Computed values

HSE06@PBE run on C2PbSi (P3m1, no. 156) finished: theoretical E_gap = 1.04 eV